Crystal	Symmetry	Method	E_f [eV per atom]
NbTa₂C₃	Cmmm	PET-OMat-S (machine-learned potential)	-0.60
Co₃GeTe₄	I4̄2m	DFT (r2SCAN)	0.05